Simulation summary

| compound | space group | system | functional | remark | result | experiment |
|---|---|---|---|---|---|---|
| K2NaIrH6 | Fm-3m | - | DFT (r2SCAN) | - | density 3.86 g/cm³; cohesive energy 2.86 eV/atom | - |
| TiTa6V12WS38 | P3 | (0001) surface | RPBE | relaxed again into space group P-3 | adsorption energy of S by RPBE -1.92 eV | - |
| Hg(NH2)Cl | Pmma | - | vdW-DF3-opt2 | - | net magnetic moment 0.00 μB per atom | - |
| In₅LiSe₄S₄ | #216 | - | r2SCAN+rVV10 | - | shear modulus 19 GPa; Young's modulus 51 GPa | - |
| Rb₂Si₄O₉ | #176 | gap: G0W0, wavelength: 193, thickness: 500 | r2SCAN with independent particles and G0W0's gap, where absorption reaches 1 per μm | by direct transitions alone, 1.29 eV above the indirect gap | photon energy at which absorption reaches 1 per μm 9.56 eV | - |
| Pt₂Os₇Mo₆N₃ | #8 | - | DFT (r2SCAN) | - | net magnetic moment 0.00 μB per atom | - |
| Ti₁₉Zn₁₀O₄₈ | #1 | - | r2SCANh | - | theoretical least direct gap 4.25 eV; density 4.43 g/cm³; energy above competing phases 34 meV/atom | - |
| SnRh₃Ge₂ | #191 | - | DFT (LDA) | - | net magnetic moment 0.00 μB per atom | - |
| V₃BiO₉(110) | #20 | - | DFT (r2SCAN) | - | surface energy 0.17 J/m² | - |
| Rh₃FeMn₂Sb₂ | #115 | - | DFT (r2SCAN) | - | formation energy -0.35 eV per atom | - |
| W₂CuLa₆O₁₃Cl₅(11̄0) | #2 | - | r2SCAN+rVV10 | - | surface energy 0.77 J/m² | - |
| TcBiO₅ | #2 | - | hybrid DFT (HSE06) | - | theoretical least direct gap 2.69 eV | - |
| InAl3P4 | Pmn21 | - | DFT (r2SCAN) | - | bulk modulus 85 GPa | - |
| In₂₆TcP₂₆Se(110) | #216 | - | r2SCAN+rVV10 | - | surface energy 0.84 J/m² | - |
| InMg₁₄LiS₁₆ | #139 | - | hybrid DFT (HSE06) | - | formation energy -1.51 eV per atom | - |
| Nb₄Ti₄Ba₆O₁₉ | #42 | - | DFT (r2SCAN) | - | shear modulus 79 GPa; Young's modulus 198 GPa | - |
| LaLi₃As₂ | #31 | - | DFT (r2SCAN) | - | bulk modulus 45 GPa | - |
| UTl₄O₅ | #87 | - | DFT (r2SCAN) | - | net magnetic moment 0.00 μB per atom | - |
| Zn₃₁PbTe₃₂ | #6 | - | r2SCAN+rVV10 | - | density 5.75 g/cm³; energy above competing phases 23 meV/atom; cohesive energy 2.63 eV/atom | - |
| Hg₂Ru₂Ta₃ | #139 | - | DFT (r2SCAN) | - | volume 17.5 Å³ per atom | - |
| Ag6BiO8(CO3) | Cc | - | DFT (r2SCAN) | - | formation energy -0.50 eV per atom | - |
| α-FeBiO₃ | - | - | r2SCAN+U | - | density 8.29 g/cm³; energy above competing phases 4 meV/atom | density 8.33 g/cm³ (rhombohedral R3c, powder, X-ray density, XRD Rietveld) |
| W₁₁TaTi₈N₂₀(113̄) | #6 | - | DFT (r2SCAN) | - | surface energy 2.70 J/m² | - |
| α-NbBiO₄ | - | - | DFT-PBEsol | - | shear modulus 33 GPa; Young's modulus 88 GPa | - |